crystal, symmetry, case, functional, remark, result
AlRuCrHf, F4̄3m, "(110) surface, 19.8 Å film", hybrid DFT (HSE06), doubtful, theoretical E_g 0.00 eV
BaSr2CaO4, P4/mmm, -, SCAN+rVV10, -, formation energy -3.00 eV per atom
Te₄O₉, R3̄, "As-for-Te substitution (As_Te) (6-fold site), 1 in 8", CAM-B3LYP, -, theoretical width of the largest electronic gap close to E_F 4.431 eV; theoretical highest occupied to lowest unoccupied eigenvalue gap 0.000 eV
Nb₆CN₅, P6̄m2, -, DFT (r2SCAN), -, density of states within about 0.4 eV of the Fermi energy 0.285 states/eV per atom